Calculated properties

pseudomorphic Al on Zn(0001) by RPBE (remark: the same calculation in r2SCAN+rVV10 missed its lab check on wetting) -> energy per atom to add monolayer 1 from the unstrained bulk metal (negative if it wets) 0.29 eV, energy per atom to add monolayer 2 from the unstrained bulk metal 0.11 eV, energy per atom to add monolayer 3 from the unstrained bulk metal 0.09 eV, change in surface energy from the first monolayer, against the bulk metal 0.74 J/m², binding energy per atom of the first monolayer against free atoms (positive if bound) 2.87 eV, energy per atom to bury the first monolayer under the substrate's top layer -0.10 eV
amorphous SiO₂ with 4.1×10¹⁴ OH/cm², reaction [C4H12NSi]* + Mo(C6H6)2 → [C4H12NSi]Mo(C6H6)* + C6H6 at a full inhibitor layer of bis(dimethylamino)dimethylsilane (bound by SiMe2(NMe2)2 + H* → SiC4H12N* + C2H7N; 2.1 per nm²), 1.45 nm² supercell by HSE06-D3(BJ)//r²SCAN+rVV10 (remark: not checked against measurements; from a constrained structure, not a true saddle; one patch of a glass that a learned potential made; the slab has a lower form) -> activation barrier (from the adsorbed state) 1.99 eV
B1 MgO, N substitutional on O, charge +2, spin 1/2, about C2v symmetry, nucleus: Mg with 6 O at 2.04 to 2.29 Å, 3.06 Å from the atom with the most spin, mean of 2 alike by DFT-HSE06 (remark: this charge is never the stable one; the isotropic part lacks core polarization) -> principal ²⁵Mg hyperfine value (smallest in size) -1.21 MHz, principal ²⁵Mg hyperfine value (middle in size) -1.27 MHz, principal ²⁵Mg hyperfine value (largest in size) -2.20 MHz
ligand-exchange reaction [Ag(H₂O)₅]⁺ + C₃H₄N₂ → [Ag(C₃H₄N₂)(H₂O)₃]⁺ + 2 H₂O in aqueous solution, ligand, in any protonation state: pyrazole by r²SCAN-D4/SMD//B3LYP-D4 with no outer waters (remark: the same calculation in ωB97M-V/SMD missed its lab check; the method's mean absolute error on like measurements is 8.8 log units; a structure keeps a stray imaginary mode) -> log10 of the binding constant at 25 °C 3.6
the gas-phase ion-pair formation e⁻ + AlH3(CO) → AlH2(CO)⁺ + H⁻ + e⁻ by r²SCAN-D4//ωB97X-D3(BJ) (remark: not checked against measurements) -> thermochemical threshold energy at 0 K 9.50 eV
polar o-phase HfO₂ with Zr replacing 50% of the cations plane by plane, in adjacent cation planes normal to its b axis, Hf₁₆Zr₁₆O₆₄ supercell, zero stress by r²SCAN+rVV10 -> density 8.273 g/cm³, effective polar phonon frequency 309 cm-1
reaction CH4* → CH3* + H* on Al/Ni-terminated NiAl(110) precovered with 8.5 CH3 per nm², surface cell area 0.94 nm² by r²SCAN+rVV10//rev-vdW-DF2 (remark: the same calculation in rev-vdW-DF2 missed its lab check on clean surfaces' barriers; the barrier may be too high, as the path starts above the reactants' lowest state) -> activation barrier from the adsorbed reactant 2.28 eV, reverse activation barrier from the separately adsorbed products 0.80 eV, energy of the transition state relative to the gas-phase reactant 2.14 eV, energy of the transition state less that on the clean surface, both relative to the gas 0.97 eV
F dopant at the O site of amorphous In-Zn-O with cation ratio In:Zn = 1:2, on a fourfold-coordinated O site with Zn (2.02, 2.04 Å) and In (2.09, 2.16 Å) neighbors in the defect-free host by DFT-r2SCAN (remark: a learned potential made the glass; not checked against measurements; one site in one model) -> reaction energy of filling the O vacancy (negative if favourable) (from ½F2, charge 0 when empty and +1 when filled, Fermi level at the conduction band minimum) -5.01 eV, reaction energy of filling the O vacancy (negative if favourable) (from ½F2, charge +2 when empty and +1 when filled, Fermi level at the conduction band minimum) -4.20 eV
a-InGaZnO₄ obtained at a quenching rate of 270 K ps⁻¹, O atom (bonded to 1 In, 2 Ga and 1 Zn; to 1 In, 1 Ga and 1 Zn without the defect; 2.75 Å from the defect) at an O vacancy holding two H (charge +2; as one H on metal and a hydroxyl; the missing O was bonded to 1 In, 1 Ga and 2 Zn; nearest metals Ga at 1.8 Å, Zn at 2.1 Å, In at 2.3 Å, Zn at 2.5 Å and Zn at 3.3 Å) by DFT-r2SCAN (remark: such values missed their lab check; a learned potential made the glass) -> quadrupole coupling C_Q of ¹⁷O 3.19 MHz, field-gradient asymmetry η 0.55
the reaction CH3N(CH2)NH2* → CH2N(CH2)NH2* + H* on Ir(111) by optB88-vdW//rev-vdW-DF2 (remark: not checked against measurements) -> reaction energy (each species adsorbed separately) -0.20 eV
polar orthorhombic (Pca21) ZrO2 with Ga on 6.25% of the cation sites and F on 3.12% of the anion sites, stress-free, one quasi-random Zr30Ga2O62F2 cell, uniform polarization reversal with the polar and spacer layers swapping roles by DFT-PBEsol (remark: the same calculation in r2SCAN+rVV10 missed its lab check; real films switch at far lower fields) -> intrinsic coercive field from the path's steepest slope (forward) 8.8 MV/cm, intrinsic coercive field from the path's steepest slope (backward) 4.1 MV/cm
N DB with three Ga back bonds near the SiO₂/Al₀.₂₅Ga₀.₇₅N interfaces on the polar faces, 1.1 Å inside Al₀.₂₅Ga₀.₇₅N from interface 2, SiO₂/Al₀.₂₅Ga₀.₇₅N on the (0001̄) N face by DFT-HSE06 (remark: one site in one model) -> net spin moment (charge state -1) 0.00 μB, length of the N atom's shortest bond, to Ga (charge state -1) 1.838 Å, intrinsic atomic orbital (IAO) charge of the N atom (charge state -1) -0.92 e
Si₂Ti in Fddd, La substitutional on Si, chemical potentials bounded by the elemental phases or spontaneous vacancy formation, competing compounds not considered by RPBE on r²SCAN geometries (remark: not checked against measurements; may not be converged with the cell's size) -> solution energy (Ti-rich, La from bulk La) 2.38 eV, solution energy (Si-rich, La from bulk La) 3.16 eV
5-layer stack of WSe2 in AbA BaB CbC BaB AbA stacking, site order: bottom to top, uppercase = anion by HSE06 on r²SCAN+rVV10 geometries (remark: not checked against measurements) -> mean electrostatic potential at layer 2's atoms minus layer 1's (from the bottom) 8.1 mV, mean electrostatic potential at layer 3's atoms minus layer 2's (from the bottom) 44.4 mV, mean electrostatic potential at layer 4's atoms minus layer 3's (from the bottom) -44.5 mV, mean electrostatic potential at layer 5's atoms minus layer 4's (from the bottom) -8.1 mV
non-crystalline In-Zn oxide of metal composition In:Zn = 2:1, O atom (of those within 4 Å) whose 1s level changes most at an O vacancy (charge +2) by DFT-r2SCAN (remark: such values missed their lab check; a learned potential made the glass; some sites include a lasting rearrangement of the glass) -> size of the quadrupole coupling C_Q of ¹⁷O (mean over 8 sites) 2.52 MHz, size of the quadrupole coupling C_Q of ¹⁷O (lowest of 8 sites) 1.48 MHz, size of the quadrupole coupling C_Q of ¹⁷O (highest of 8 sites) 4.96 MHz, scatter (1σ) of the size of the quadrupole coupling C_Q of ¹⁷O (over 8 sites) 1.12 MHz, size of the quadrupole coupling C_Q of ¹⁷O (mean over the 3 sites where it's bonded to 3 In and 1 Zn) 1.98 MHz, size of the quadrupole coupling C_Q of ¹⁷O (mean over the 3 sites where it's bonded to 4 In) 2.31 MHz
Al₅Mo in P6₃22, r2SCAN-relaxed structure by DFT-r2SCAN -> ballistic conductance per area (across the (0001) plane) 0.278 ×10¹⁵ S/m², ballistic conductance per area (across the (10-10) plane) 0.307 ×10¹⁵ S/m², ballistic conductance per area (across the (11-20) plane) 0.312 ×10¹⁵ S/m², ballistic conductance per area (across the (10-11) plane) 0.295 ×10¹⁵ S/m²